## alpha-cristobalite SiO2 (101) surface, single silanol coverage 4.9 /nm², reaction O-SbI2* + H2O → O-SbI(OH)* + HI (co-reactant's ligand exchange; following O-H* + SbI3 → O-SbI2* + HI; the grafted Sb is bonded to one O of the surface), surface cell area 1.63 nm²
r2SCAN+rVV10 results
Bader charge of the reacting Sb atom at the transition state: 1.73 e
Bader charge of the reacting I atom at the transition state: -0.33 e

## ZnEt2 adsorbed on GaN(0001), with three Cl for every four top Ga atoms, coverage 0.95 per nm², intact
r2SCAN+rVV10 results
remark: the slab has an unscreened polarization field
shortest nonbonded distance from adsorbate Zn to surface Cl: 3.25 Å